Calculated properties

compound; symmetry; system; method; remark; result
W; Im-3m; Mo on W's site at the ⟨100⟩ edge dislocation, Burgers vector ⟨100⟩, line along ⟨011⟩, glide plane (011), one defect per 8.9 Å of line; PBEsol; -; "Mo nearest-neighbour distance in bulk 2.73 Å; Löwdin charge of Mo in the bulk 0.15 e"
an extra Mo atom in organosilicate glass (SiCOH) with CH2 as a quarter of its bridges; -; charge +2, mean over cells' lowest sites; r2SCAN; "this method missed its lab check; the glass is a bond-switching model"; minimum interatomic distance to Mo 2.15 Å
Ni; Fm-3m; Mo on Ni's site at the 1/2⟨110⟩ edge dislocation, Burgers vector 1/2⟨110⟩, line along ⟨112⟩, glide plane (111), one defect per 8.7 Å of line; RPBE; -; "Mo nearest-neighbour distance in bulk 2.53 Å; Löwdin charge of Mo in the bulk -0.12 e; m_Hirshfeld(Mo) in the bulk 0.15 μ_B"
cubic Ir (iridium); Fm-3m, cubic; substitutional Mo on the Ir site at the 1/2⟨110⟩ edge dislocation, b = 1/2⟨110⟩, line direction ⟨112⟩, slip plane (111), defect spacing of 9.4 Å along the line; PBEsol; -; "nearest-neighbor distance of Mo at the dislocation core 2.58 Å; Loewdin partial charge of the molybdenum atom at the dislocation core 0.18 e; distance of the lowest-energy site from the dislocation core centre 1.3 Å; Voronoi excess volume of its most favourable core site before segregation 5.8 %"
Al; Fm-3m; Mo on Al's site at the 1/2⟨110⟩ edge dislocation, Burgers vector 1/2⟨110⟩, line along ⟨112⟩, glide plane (111), one defect per 9.8 Å of line; PBEsol; -; "nearest-neighbor distance of Mo at the dislocation core 2.69 Å; Loewdin partial charge of the molybdenum atom at the dislocation core 0.11 e; distance of the lowest-energy site from the dislocation core centre 4.7 Å; Voronoi excess volume of its most favourable core site before segregation -2.4 %"
an extra Mo atom in amorphous Ta2O5; -; charge 0, mean over cells' lowest sites; r2SCAN; "this method missed its lab check; a learned potential made the glass"; minimum interatomic distance to Mo 2.10 Å
molybdenum interstitial in hydrogenated SiCN glass, 39 at.% hydrogen; -; q = 0, ensemble mean over amorphous models, lowest-energy site in each; r2SCAN; "this method missed its lab check; the glass is a bond-switching model"; minimum interatomic distance to Mo 1.80 Å
hexagonal Ti (titanium); P63/mmc, hexagonal; Mo substituting for Ti at the I2 intrinsic stacking fault on (0001); r2SCAN; -; "distance between molybdenum and its closest atom, for Mo on the site nearest the fault plane 2.856 Å; nearest-neighbor distance of Mo far from the fault 2.724 Å; defect relaxation volume away from the fault, in the bulk-like region -2.2 Å³"
single interstitial Mo atom in a-SiOCN:H with 11% H; -; q = +3, ensemble mean over amorphous models, lowest-energy site in each; r2SCAN; "this method missed its lab check; the glass is a bond-switching model"; minimum interatomic distance to Mo 2.03 Å
cubic Al3Sc (scandium trialuminide); Pm-3m, cubic; Mo replacing Al at an intrinsic superlattice stacking fault with (111) fault plane, displacement vector 1/3[-1-12]; r2SCAN; -; "distance between molybdenum and its closest atom, for Mo on the site nearest the fault plane 2.752 Å; Bader charge of Mo far from the fault -1.28 e; nearest-neighbor distance of Mo far from the fault 2.796 Å; defect relaxation volume away from the fault, in the bulk-like region 2.2 Å³"
interstitially incorporated Mo in amorphous Zn2SiO4; -; q = +3, ensemble mean over amorphous models, lowest-energy site in each; r2SCAN; "this method missed its lab check; a learned potential made the glass"; minimum interatomic distance to Mo 2.07 Å
Co; P63/mmc; Mo on Co's site at the prismatic ⟨a⟩ edge dislocation, Burgers vector 1/3⟨11-20⟩, line along [0001], glide plane (1-100), one defect per 8.2 Å of line; RPBE; -; "nearest-neighbor distance of Mo at the dislocation core 2.48 Å; Loewdin partial charge of the molybdenum atom at the dislocation core -0.12 e; m_Hirshfeld(Mo) at the dislocation core 0.56 μ_B; distance of the lowest-energy site from the dislocation core centre 1.4 Å; Voronoi excess volume of its most favourable core site before segregation 18.3 %"
single Mo impurity atom in H-free SiOC glass with 9% C; -; q = +1, ensemble mean over amorphous models, lowest-energy site in each; r2SCAN; "this method missed its lab check; the glass is a bond-switching model"; minimum interatomic distance to Mo 1.96 Å
hexagonal SiC (silicon carbide); P63mc, hexagonal; Mo_Si at the Si core of the basal-plane 90° Shockley partial dislocation, 4H polytype, Burgers vector 1/3⟨1-100⟩, line along ⟨11-20⟩, glide plane (0001), core structure: glide set, with the double-period reconstruction, one defect per 12.3 Å of line; r2SCAN; -; "shortest bond length of Mo at the dislocation core in the 0 charge state 2.06 Å; Löwdin atomic charge of Mo at the dislocation core (defect charge state 0) 1.00 e; m_Hirshfeld(Mo) at the dislocation core, q = 0 1.46 μ_B; separation between the most favourable binding site and the centre of the dislocation core in charge state 0 2.1 Å; ΔV/V (Voronoi) of its most favorable site in the clean core (q = 0) 8.1 %"
an extra Mo atom in phosphosilicate glass with one P to eight Si; -; charge +3, mean over cells' lowest sites; r2SCAN; "this method missed its lab check; the glass is a bond-switching model"; minimum interatomic distance to Mo 1.98 Å